Computed values

Formula  Symmetry  System  Functional  Remark  Result
YPtAg  Cmcm  (010) surface, 19.0 Å film  BEEF-vdW  doubtful: it includes the strain energy of another functional's geometry  surface energy σ 1.51 J/m^2
ordered Mg2Si0.5Ge0.5O4  F-43m  -  DFT-PBEsol  -  volume 9.8 Å³/atom
La2Pd4InGe3  P-4m2  -  HSEsol  -  mean density of states in a window of roughly ±0.4 eV centred on E_F 0.460 states/eV per atom
Ca3 Pt4 Zn7  P-1  Ta_Ca (18-fold site), 1/6 substitution  DFT-PBEsol  -  mean density of states in a window of roughly ±0.4 eV centred on E_F 0.399 states/eV per atom
WTiO4  P21  -  DFT-PBEsol  -  Debye temperature (elastic) 562.9 K
ordered Hf0.5Ti2.5VN2  Pm  neutral Vac_Ti (site 3 of 5), 36-atom cell, chemical potentials of the pure elements  DFT-HSE06  doubtful: it includes the strain energy of another functional's geometry  formation enthalpy 3.89 eV
CdHgZnS3  P21  (100) surface, 6.0 Å film  DFT-HSE06  -  mean distance to the closest neighbouring atom 2.394 Å; slab thickness between the outermost nuclei 4.080 Å; shortest interatomic distance d_min 2.372 Å
IrRhCoAl3  P4mm  (110) surface, 4.2 Å film  r2SCAN+rVV10  -  spin polarization around the Fermi energy -4.86 %; max. atomic spin moment m_s 1.586 μB
Al1 Mg4 Nb1 O8  F-43m  neutral V_Nb, 56 atoms/cell  r2SCAN+rVV10  -  cell spin magnetic moment 5 μB; max. atomic spin moment m_s 0.810 μB
Nb1 O5 V1  Pnma  In_V, 1/4 substitution  DFT-PBEsol  -  max. atomic spin moment m_s 0.234 μB
MgPbSe2  P-1  neutral Se vacancy (next to 3 Mg and 3 Pb), 32-atom cell  DFT-r2SCAN  -  average displacement of first-nearest-neighbor atoms away from the defect site 0.035 Å; largest atomic shift in the host crystal 0.362 Å
Ga1 Li1 Pt1 Zr1(110)  F-43m  thickness t = 11.1 Å  DFT-PBEsol  -  WF 3.35 eV